Simulation summary

VS<sub>3</sub> in P2<sub>1</sub>/m, No. 11 by r²SCAN+rVV10 → energy per unit area required to peel a layer from the bulk 22.1 meV/Å^2, E<sub>exf</sub> (no vdW term) 4.5 meV/Å^2
Ca<sub>3</sub>CoMnO<sub>6</sub> in R-3c, No. 167, (11-20) facet by r2SCAN → ionization potential (IP) 2.91 eV
KCuSc2Se4 in Cmcm, (001) surface by r²SCAN+rVV10 → E<sub>surf</sub> 0.59 J m-2
Os<sub>3</sub>PtAl<sub>4</sub> in Pmmm, No. 47, (010) facet by r2SCAN → E<sub>surf</sub> 2.51 J m-2
Li<sub>4</sub>AlZrSi<sub>2</sub>O<sub>8</sub>(PO<sub>4</sub>) in Cc, No. 9 by r2SCAN → V/N 11.1 Å³/atom
As<sub>4</sub>S<sub>5</sub> in P2<sub>1</sub>/m, No. 11, point defect Al<sub>As</sub> by the study of a defect in HSE06 (with r²SCAN+rVV10's lattice and size correction) → HSE06 acceptor ionisation energy of the defect, measured from the top of the valence band 2.30 eV, distance of the deepest charge transition level from the closer band edge, calculated with HSE06 0.28 eV
hexagonal LiI by r²SCAN+rVV10, averaged at 300 K → average effective mass of holes 1.93 mₑ
PbPtTe in P213 by r²SCAN+rVV10 → ΔE<sub>f</sub> -0.42 eV atom⁻¹
Cu<sub>4</sub>MnSe<sub>4</sub> in I-42m, No. 121 by r²SCAN+rVV10 → magnetic moment 0.35 Bohr magnetons per atom
CdAu<sub>2</sub>GeTe<sub>2</sub>S<sub>2</sub> in C2, No. 5, (101) facet by RPBE (remark: relaxed again to a c axis 13% longer than its try's) → H adsorption energy (RPBE) -0.22 eV
ordered Mg<sub>0.2</sub>Hg<sub>0.8</sub>Te in I-4m2, No. 119 by the study of doping limits (r²SCAN+rVV10, against HSE06's band edges) → n-type pinning energy below the CBM -0.42 eV, VBM-referenced Fermi energy at the hole-doping limit -0.13 eV
Bi<sub>3</sub>InTa<sub>4</sub>O<sub>16</sub> in P2, No. 3 by r²SCAN+rVV10 → V/N 13.3 Å³/atom
Zr6O2N in Pnnm, (112) surface by r2SCAN → E<sub>surf</sub> 1.84 J m-2
YNbB<sub>4</sub> in P6/mmm, No. 191, (0001) facet by RPA, on RPBE's structures → CO adsorption energy (RPA) -1.03 eV
Ag<sub>2</sub>InBSe<sub>4</sub> in I-4, No. 82, point defect Mg<sub>i</sub> by the study of a defect (r²SCAN, against HSE06's band edges) → defect formation energy at mid-gap under the most favorable growth conditions 2.74 eV, interstitial formation energy at mid-gap (elemental reference) -0.10 eV
KSr<sub>2</sub>Si<sub>4</sub>O<sub>10</sub>F in P2<sub>1</sub>/c, No. 14 by HSE06 → calculated electronic band gap 6.70 eV
RhSn<sub>6</sub>Ir<sub>3</sub>S<sub>6</sub> in R-3, No. 148 by r2SCAN → ΔE<sub>f</sub> -0.58 eV atom⁻¹
Sr<sub>2</sub>GeS<sub>4</sub> in Ama2, No. 40 by r2SCAN → bulk modulus B<sub>0</sub> 37 GPa
Hf<sub>2</sub>GeN in P6<sub>3</sub>/mmc, No. 194, (10-10) facet by r2SCAN → E<sub>surf</sub> 1.48 J m-2
CaPd<sub>2</sub>Pt<sub>3</sub> in P6/mmm, No. 191 by r2SCAN → ΔE<sub>f</sub> -0.55 eV atom⁻¹
GdCuS<sub>2</sub> in P2<sub>1</sub>/c, No. 14 by r2SCAN (remark: the magnetic order is undecided) → magnetic moment 0.00 Bohr magnetons per atom
BiIn<sub>3</sub>S<sub>4</sub> in Cc, No. 9, point defect Zn<sub>In</sub> by the study of a defect in HSE06 (on r²SCAN+rVV10's structures) → HSE06 donor charge transition level below the conduction band minimum 0.03 eV, HSE06 acceptor ionisation energy of the defect, measured from the top of the valence band 1.17 eV, distance of the deepest charge transition level from the closer band edge, calculated with HSE06 0.03 eV
SrCu<sub>2</sub>Sn<sub>2</sub> in C2/m, No. 12, (40-1) facet by RPBE → H adsorption energy (RPBE) 0.23 eV, O adsorption energy (RPBE) -0.47 eV, RPBE adsorption energy of H relative to that of O 0.70 eV
La<sub>3</sub>Cu<sub>3</sub>Bi<sub>4</sub> in I-43d, No. 220 by r²SCAN+rVV10 → magnetic moment 0.00 Bohr magnetons per atom
ordered Cd<sub>0.2</sub>Zn<sub>0.8</sub>O in Cmc2<sub>1</sub>, No. 36 by r2SCAN → ΔE<sub>f</sub> -1.54 eV atom⁻¹
L12 Fe<sub>3</sub>Ga by r2SCAN → elongation of the equilibrium crystal shape 1, flatness of the crystal's equilibrium form 1, relative area of the most exposed facet family in the Wulff construction 49 %, mean surface energy of the equilibrium morphology 2.118 J m-2, energy of formation for a particle 5 nanometres in size 0.075 eV atom⁻¹, sphericity of the Wulff shape 0.95
Os<sub>2</sub>Ir in Cmcm, No. 63 by r2SCAN → V/N 14.1 Å³/atom
Ti4NiAl11 in P4mm by r2SCAN → bulk modulus B<sub>0</sub> 119 GPa
BaSi2O5 in Cmce by r2SCAN → shear modulus μ 37 GPa, modulus of elasticity 100 GPa
AgMnF4 in P2_1/c by r²SCAN+U (remark: the magnetic order is undecided) → maximum local magnetic moment 3.32 Bohr magnetons, saturation magnetic polarisation J<sub>s</sub> 0.60 T, FM stabilisation energy against the most favourable competing order 0.0 meV per magnetic atom
Ni<sub>5</sub>S<sub>8</sub> in F-43m, No. 216, (100) facet by the study of adsorption in HSE06+D4 (starting from r²SCAN's structures) → ΔE_H* (HSE06+D4) -0.39 eV, HSE06-D4 adsorption energy of CO -0.59 eV, difference in adsorption energies (H minus CO) at the HSE06-D4 level 0.20 eV
Bi<sub>6</sub>TeO<sub>12</sub> in R-3, No. 148 by HSE06 → calculated electronic band gap 3.59 eV